Simulation summary

Crystal & Symmetry & Functional & Remark & Net moment [μB/atom] \\
\hline
monoclinic SrBa2C4N2 & P21/c & r²SCAN & - & 0.0 \\
orthorhombic Au5Si3 & Pnc2 & GGA-PBEsol & - & 0.0 \\
BaSn2(OH)6 & R-3 & r²SCAN & - & 0.0 \\
rhombohedral ordered SnSb0.2As0.8 & R-3m & r²SCAN & - & 0.0 \\
Sc2SbO2 & I4/mmm & r²SCAN & - & 0.0 \\
orthorhombic ordered AgHf0.5Ti0.5O5As & Pna21 & r²SCAN+rVV10 & - & 0.0 \\
tetragonal Al4Ga4Fe17V7 & I4mm & r²SCAN & - & 0.0 \\
Cs4RbInPb8 & R-3m & r²SCAN+rVV10 & - & 0.0 \\
monoclinic Bi2Pb3Te6 & C2/m & r²SCANh & - & 0.0 \\
cubic Y4C3 & I-43d & HSE & - & 0.0 \\
SrPbNdCoTi2O9 & Ima2 & r²SCAN+rVV10 & 4f moments left out & 0.0 \\
orthorhombic ZnPd2Ca2 & Immm & r²SCAN & - & 0.0 \\
W7MoSe16 & P-6m2 & r²SCAN+rVV10 & - & 0.0 \\
zircon-type LuVO4 & I41/amd & r²SCAN & - & 0.0 \\
Cs2BaGeCl6 & P21/c & r²SCAN+rVV10 & - & 0.0 \\
trigonal Y3CN & P3m1 & r²SCAN & the magnetic order is undecided & 0.1 \\